First-principles data

According to r2SCAN, interstitial N in GaAl3P4 (P-43m) (an ordered alloy) (remark: the spin is unsure; a lower state may be missing) has a no. of unpaired electrons for defect charge +2 of 1, a no. of unpaired electrons for defect charge 0 of 1, a no. of unpaired electrons for defect charge -1 of 0.0, a N site-projected magnetic moment inside the PAW augmentation sphere, defect charge +2 of 0.26 μB and a N site-projected magnetic moment inside the PAW augmentation sphere, defect charge 0 of 0.09 μB. According to RPBE on r²SCAN geometries, Cu solute in Al (Fm-3m) (remark: the same calculation in r2SCAN missed its lab check on differences between solutes) has an activation energy for vacancy-mediated diffusion at equilibrium, referenced to the most stable site of 1.09 eV. At the PBE0-D3(BJ)//ωB97X-D3(BJ) level, Ir(hfac)(CO) + HI → IrH(hfac)I(CO) (gas phase, oxidative addition) (hfac: hexafluoroacetylacetonate) (remark: the same calculation in ωB97M-V missed its lab check on transition metals' reaction enthalpies) shows an enthalpy of reaction at 298 K of -237.1 kJ mol⁻¹. According to HSE06 on r²SCAN geometries, an In atom (neighbours O at 2.15, 2.16, 2.18, 2.26, 2.28 and 2.31 Å; nearest metal In at 3.14 Å; 2.4 Å from the defect) at an O vacancy with one H 4.2 Å away (charge 0; as H on metal; the missing O was bonded to 1 In and 2 Ga; the metals nearest to the vacant site are In at 1.9 Å, Zn at 2.0 Å, In at 2.4 Å, In at 2.5 Å and Ga at 3.4 Å) in amorphous multicomponent oxide with In, Ga and Zn cations in a mole ratio of 4:1:1 (remark: a learned potential made the glass; the structure isn't a minimum in HSE06; this form is never the stable one in HSE06) has a s contribution to the local spin moment in the PAW sphere of -0.001 electrons, an α minus β p-electron population in the atom's PAW sphere of -0.001 electrons and an on-site d spin population (PAW sphere) of 0.001 electrons.